First-principles data

When β-Ga2O3/β-AlIn0.5Ga0.5O3 on β-Ga2O3(001) is calculated with a dielectric-dependent hybrid with spin–orbit coupling, the conduction band offset (β-AlIn0.5Ga0.5O3 relative to β-Ga2O3) is 0.167 eV, the computed bandgap of β-Ga2O3 is 5.04 eV and the computed bandgap of β-AlIn0.5Ga0.5O3 is 5.14 eV.
We ran HSE06 with spin–orbit coupling on ZnSe/Hg0.25Cd0.125Mg0.625S on ZnSe(001) and found that its conduction band offset (Hg0.25Cd0.125Mg0.625S relative to ZnSe) is -0.458 eV, its valence band offset (ZnSe relative to Hg0.25Cd0.125Mg0.625S) is 0.794 eV, its computed bandgap of ZnSe is 2.32 eV and its computed bandgap of Hg0.25Cd0.125Mg0.625S is 2.66 eV.
When the InP/In0.75Ga0.25As0.3125P0.6875 heterojunction, (001) orientation, at the in-plane lattice constant of In0.75Ga0.25As0.3125P0.6875 is calculated with HSE06 with spin–orbit coupling, the conduction band offset (In0.75Ga0.25As0.3125P0.6875 relative to InP) is -0.0937 eV, the valence band offset (InP relative to In0.75Ga0.25As0.3125P0.6875) is -0.137 eV, the computed bandgap of InP is 1.40 eV and the computed bandgap of In0.75Ga0.25As0.3125P0.6875 is 1.17 eV.
We ran HSE06 with spin–orbit coupling on the GaAs/In0.1875Al0.0625Ga0.75As0.5P0.5 heterojunction, (001) orientation, at the in-plane lattice constant of GaAs and found that its conduction band offset (In0.1875Al0.0625Ga0.75As0.5P0.5 relative to GaAs) is 0.150 eV, its valence band offset (GaAs relative to In0.1875Al0.0625Ga0.75As0.5P0.5) is 0.235 eV, its computed bandgap of GaAs is 1.30 eV and its computed bandgap of In0.1875Al0.0625Ga0.75As0.5P0.5 is 1.69 eV.
We ran HSE06 with spin–orbit coupling on the CdSSe (Se content 81.25%)/In0.8125Ga0.1875P0.75Sb0.25 heterojunction, (110) orientation, at the in-plane lattice constant of GaSb (remark: this method failed a lab check: barrier for electrons) and found that its conduction band offset (In0.8125Ga0.1875P0.75Sb0.25 relative to CdS0.1875Se0.8125) is -0.00605 eV.
When the InAlAs (In content 81.25%)/InAs heterojunction, (001) orientation, at the in-plane lattice constant of InAs is calculated with HSE06 with spin–orbit coupling, the conduction band offset (InAs relative to In0.8125Al0.1875As) is -0.240 eV, the valence band offset (In0.8125Al0.1875As relative to InAs) is -0.0493 eV, the computed bandgap of In0.8125Al0.1875As is 0.589 eV and the computed bandgap of InAs is 0.300 eV.
When the SiGe (Ge content 90.625%)/SiGe (Ge content 84.375%) heterojunction, (001) orientation, at the in-plane lattice constant of Si is calculated with HSE06 with spin–orbit coupling, the conduction band offset (Si0.15625Ge0.84375 relative to Si0.09375Ge0.90625) is -0.0282 eV, the valence band offset (Si0.09375Ge0.90625 relative to Si0.15625Ge0.84375) is 0.0674 eV, the computed bandgap of Si0.09375Ge0.90625 is 0.513 eV and the computed bandgap of Si0.15625Ge0.84375 is 0.552 eV.
We ran HSE06 with spin–orbit coupling on Ge/Al0.6875Ga0.3125As on Ge(110) (remark: this method failed a lab check: barrier for electrons) and found that its conduction band offset (Al0.6875Ga0.3125As relative to Ge) is 0.189 eV.
We ran HSE06 with spin–orbit coupling on the ZnCdSe (Zn content 37.5%)/Hg0.125Cd0.25Mg0.625S0.375Se0.625 heterojunction, (001) orientation, at the in-plane lattice constant of InP and found that its conduction band offset (Hg0.125Cd0.25Mg0.625S0.375Se0.625 relative to Zn0.375Cd0.625Se) is 0.287 eV, its valence band offset (Zn0.375Cd0.625Se relative to Hg0.125Cd0.25Mg0.625S0.375Se0.625) is 0.519 eV, its computed bandgap of Zn0.375Cd0.625Se is 1.62 eV and its computed bandgap of Hg0.125Cd0.25Mg0.625S0.375Se0.625 is 2.42 eV.
We ran HSE06 with spin–orbit coupling on Si0.125Ge0.875/Si0.6875Ge0.3125 on Si0.125Ge0.875(001) and found that its conduction band offset (Si0.6875Ge0.3125 relative to Si0.125Ge0.875) is -0.521 eV, its valence band offset (Si0.125Ge0.875 relative to Si0.6875Ge0.3125) is 0.311 eV, its computed bandgap of Si0.125Ge0.875 is 0.859 eV and its computed bandgap of Si0.6875Ge0.3125 is 0.649 eV.
We ran HSE06 with spin–orbit coupling on the SiGe (Ge content 96.875%)/MgS heterojunction, (110) orientation, at the in-plane lattice constant of Si0.03125Ge0.96875 (remark: this method failed a lab check: barrier for electrons) and found that its conduction band offset (MgS relative to Si0.03125Ge0.96875) is 0.483 eV.
We ran a dielectric-dependent hybrid with spin–orbit coupling on the β-(Al0.375Ga0.625)2O3/β-AlGaO3 heterojunction, (010) orientation, at the in-plane lattice constant of β-(Al0.375Ga0.625)2O3 and found that its conduction band offset (β-AlGaO3 relative to β-(Al0.375Ga0.625)2O3) is 0.334 eV, its computed bandgap of β-(Al0.375Ga0.625)2O3 is 5.97 eV and its computed bandgap of β-AlGaO3 is 6.34 eV.
When the In0.625Al0.375As0.375P0.625/In0.1875Ga0.8125As0.75P0.25 heterojunction, (001) orientation, at the in-plane lattice constant of GaAs is calculated with HSE06 with spin–orbit coupling, the conduction band offset (In0.1875Ga0.8125As0.75P0.25 relative to In0.625Al0.375As0.375P0.625) is -0.245 eV, the valence band offset (In0.625Al0.375As0.375P0.625 relative to In0.1875Ga0.8125As0.75P0.25) is -0.279 eV, the computed bandgap of In0.625Al0.375As0.375P0.625 is 1.84 eV and the computed bandgap of In0.1875Ga0.8125As0.75P0.25 is 1.31 eV.
When the In0.75Ga0.25As0.9375Sb0.0625/In0.4375Al0.375Ga0.1875As0.75Sb0.25 heterojunction, (001) orientation, at the in-plane lattice constant of In0.75Ga0.25As0.9375Sb0.0625 is calculated with HSE06 with spin–orbit coupling, the conduction band offset (In0.4375Al0.375Ga0.1875As0.75Sb0.25 relative to In0.75Ga0.25As0.9375Sb0.0625) is 0.544 eV, the valence band offset (In0.75Ga0.25As0.9375Sb0.0625 relative to In0.4375Al0.375Ga0.1875As0.75Sb0.25) is -0.0509 eV, the computed bandgap of In0.75Ga0.25As0.9375Sb0.0625 is 0.322 eV and the computed bandgap of In0.4375Al0.375Ga0.1875As0.75Sb0.25 is 0.816 eV.
When the AlGaAs (Al content 18.75%)/AlAsP (P content 75%) heterojunction, (001) orientation, at the in-plane lattice constant of AlAs0.25P0.75 is calculated with HSE06 with spin–orbit coupling, the conduction band offset (AlAs0.25P0.75 relative to Al0.1875Ga0.8125As) is -0.514 eV, the valence band offset (Al0.1875Ga0.8125As relative to AlAs0.25P0.75) is 0.967 eV, the computed bandgap of Al0.1875Ga0.8125As is 1.66 eV and the computed bandgap of AlAs0.25P0.75 is 2.11 eV.
When the ZnSe/Zn0.3125Cd0.1875Mg0.5Se heterojunction, (001) orientation, at the in-plane lattice constant of CdS is calculated with HSE06 with spin–orbit coupling, the conduction band offset (Zn0.3125Cd0.1875Mg0.5Se relative to ZnSe) is 0.0765 eV, the valence band offset (ZnSe relative to Zn0.3125Cd0.1875Mg0.5Se) is 0.499 eV, the computed bandgap of ZnSe is 2.05 eV and the computed bandgap of Zn0.3125Cd0.1875Mg0.5Se is 2.63 eV.